{"formula": "Ba₂ZnSc(BO₃)₃", "sg": "P-1, No. 2", "case": "n-type carriers", "xc": "HSE06 + SOC", "Seebeck coefficient at 900 K and a carrier concentration of 1e+18 cm⁻³ [μV/K]": -578, "Seebeck coefficient at 900 K and a carrier concentration of 1e+19 cm⁻³ [μV/K]": -380, "Seebeck coefficient at 900 K and a carrier concentration of 1e+20 cm⁻³ [μV/K]": -192, "Seebeck coefficient at 900 K and a carrier concentration of 1e+21 cm⁻³ [μV/K]": -39}
{"formula": "Cs2AgNbSe4", "sg": "Fddd", "xc": "r2SCAN and r2SCAN+rVV10", "highest longitudinal-optic (LO) polar mode frequency [1/cm]": 323}
{"formula": "La3Se4", "sg": "I-43d", "xc": "r2SCAN+rVV10", "remark": "without LO-TO splitting", "top zone-centre optical mode [1/cm]": 169}
{"formula": "NaCl-type zinc monoselenide", "xc": "r2SCAN + SOC", "remark": "The undoped crystal's own electrons and holes change the coefficient by 10 μV/K or more up to 10²¹ per cm³ at 300 K, up to 10²¹ at 600 K and up to 10²¹ at 900 K, and the second set's often at heavier doping and lower temperature too. Those values hang on the overlap, and on giving electrons and holes the same relaxation time. r2SCAN can close a real gap. HSE06 gives these bands no gap", "ratio of electrical conductivity to relaxation time at room temperature without doping [×10¹⁸ per Ω m s]": 120, "ratio of electrical conductivity to relaxation time at 600 K without doping [×10¹⁸ per Ω m s]": 130, "ratio of electrical conductivity to relaxation time at 900 K without doping [×10¹⁸ per Ω m s]": 140}